Computed values

| Formula | Case | Functional | Remark | E_opt(-1 → -2) above E_V of 4H-SiC [eV] | Relaxation energy after the vertical transition from charge -1 to -2 [eV] | E_opt(-2 → -1) above E_V of 4H-SiC [eV] | Relaxation energy after the vertical transition from charge -2 to -1 [eV] | Configuration coordinate displacement ΔQ for the -1/-2 transition [amu^½ Å] |
|---|---|---|---|---|---|---|---|---|
| Si on C's site near the interface of SiO2 on 4H-SiC(11-20) | 0.5 Å into the 4H-SiC from interface 1, at a site bonded to 4 Si | HSE06 | one site in one model; a metastable level; includes a wider rearrangement of the stack; involves a charge that breaks a bond of the interface's own; this method missed its lab check | 3.39 | 0.55 | 2.18 | 0.65 | 2.0 |